Within r²SCAN, the (201) face of Ca3Ga4Ge2 (C2/m) (Ga-terminated, with GaGe beneath and, on the other side, terminated by 3 Ca, with Ga beneath) is found to have an averaged surface energy E_surf of 1.06 J/m2 and a directionally averaged mean tensile surface stress f of 0.1 N/m.
The (101) surface of TbFe2Si2 (I4/mmm) (ending in Tb over Fe and, on the other side, ending in Fe over Si) was studied in r²SCAN, where its averaged surface energy E_surf equals 1.97 J/m2 and its directionally averaged mean tensile surface stress f equals -0.2 N/m.